| Formula | Space group | Case | Method | Remark | Result |
|---|---|---|---|---|---|
| wurtzite BeO | P6₃mc | substitutional B on the Be site, net spin moment: 1 μB for charge -2, 0 μB for charge -3, metastable defect configuration for charge -2 | HISS + one-dimensional multiphonon theory with HSE06 coupling | one charge is never the lowest (negative U); one vibration describes it poorly; the repulsion is overstated; such values missed their lab check badly, and real capture can be far faster | electron-capture cross section of the -2 charge state at 300 K, direct multiphonon process 6.7e-23 cm² |
| wurtzite GaN | - | complex of a H interstitial defect and substitutional S on the N site, net spin moment: 1 μB for charge +1, 0 μB for charge 0, metastable defect configuration for charge +1 | DD-r2SCAN + one-dimensional multiphonon theory with HSE06 coupling | one charge is never the lowest (negative U); the pair isn't bound at some charges; from an extrapolated curve; other routes probably dominate; such values missed their lab check badly, and real capture can be far faster | electron-capture cross section of the +1 charge state at 300 K, direct multiphonon process 2e-15 cm² |
| Si2N2O | Cmc21 | vanadium (V, which isn't a vacancy) on Si's site, net spin 2 μB at charge -1 and 3 μB at charge -2 | r2SCAN + one-dimensional multiphonon theory with HSE06 coupling | one charge would lose its carrier to a band; the carrier changes its orbital on the way; such values missed their lab check badly, and real capture can be far faster | electron-capture cross section of the -1 charge state at 300 K, direct multiphonon process 8.2e-24 cm² |
| zinc-blende GaAs | F-43m | N on As's site next to interstitial H, net spin 0 μB at charge +1 and 1 μB at charge 0 | HSE06 + one-dimensional multiphonon theory | such values missed their lab check badly, and real capture can be far faster | electron-capture cross section of the +1 charge state at 300 K, direct multiphonon process 5.5e-13 cm²; electron-capture cross section of the +1 charge state at 150 K, direct multiphonon process 1.4e-12 cm²; electron-capture cross section of the +1 charge state at 450 K, direct multiphonon process 3.2e-13 cm²; electron capture coefficient Cn at 300 K by direct multiphonon capture, initial charge state +1 2.6e-05 cm³/s; Eσ for electron capture near 300 K, initial charge state q = +1 -0.04 eV; direct non-radiative multiphonon capture cross-section for holes at 300 K, defect initially in charge state 0 3.5e-18 cm² |
| bixbyite In2O3 | Ia-3 | N on O's site next to a vacancy of O, net spin 1 μB at charge +2 and 0 μB at charge +1, in a metastable form at charge +2 | HSE06 + one-dimensional multiphonon theory | one charge is never the lowest (negative U); other routes probably dominate; such values missed their lab check badly, and real capture can be far faster | electron-capture cross section of the +2 charge state at 300 K, direct multiphonon process 4e-16 cm²; electron-capture cross section of the +2 charge state at 150 K, direct multiphonon process 3e-16 cm²; electron-capture cross section of the +2 charge state at 450 K, direct multiphonon process 4.8e-16 cm²; electron capture coefficient Cn at 300 K by direct multiphonon capture, initial charge state +2 1e-08 cm³/s; Eσ for electron capture near 300 K, initial charge state q = +2 0.01 eV |
| 3C-SiC | F-43m | interstitial H, net spin 1 μB at charge 0 and 0 μB at charge -1, in a metastable form at charge 0 | HISS + one-dimensional multiphonon theory with HSE06 coupling | one charge is never the lowest (negative U); from an extrapolated curve; other routes probably dominate; such values missed their lab check badly, and real capture can be far faster | direct non-radiative multiphonon capture cross-section for holes at 300 K, defect initially in charge state -1 2.2e-21 cm² |
| rutile SnO2 | P42/mnm | Ca on Sn's site, net spin 1 μB at charge -1 and 0 μB at charge -2 | HSE06 + one-dimensional multiphonon theory | the carrier changes its orbital on the way; from an extrapolated curve; near or past the s-wave limit, so it only shows fast capture; such values missed their lab check badly, and real capture can be far faster | direct non-radiative multiphonon capture cross-section for holes at 300 K, defect initially in charge state -2 2.3e-12 cm²; direct non-radiative multiphonon capture cross-section for holes at 150 K, defect initially in charge state -2 5.3e-12 cm²; direct non-radiative multiphonon capture cross-section for holes at 450 K, defect initially in charge state -2 1.4e-12 cm²; direct multiphonon hole capture coefficient at 300 K for the defect in charge state -2 2.3e-05 cm³/s; apparent activation energy Eσ for hole capture at charge -2, from the cross-section near 300 K -0.03 eV |
| rutile (TiO₂) | - | substitutional Rh on the Ti site, magnetic moment 2 μB in charge state +1 and 1 μB in charge state 0, metastable configuration in charge states +1 and 0 | DD-r2SCAN + one-dimensional multiphonon theory with HSE06 coupling | depends on the cell's size; the host also self-traps holes; other routes probably dominate; such values missed their lab check badly, and real capture can be far faster | direct non-radiative multiphonon capture cross-section for holes at 300 K, defect initially in charge state 0 2.8e-17 cm² |